{"compound": "SrPbHfRuO6", "space_group": "Pmmm", "method": "LDA", "remark": "doubtful: it includes the strain energy of another functional's geometry", "energy relative to the composition-weighted average of Sr₂HfRuO₆ and Pb₂HfRuO₆ in their P4/mmm forms [meV atom⁻¹]": -2.468}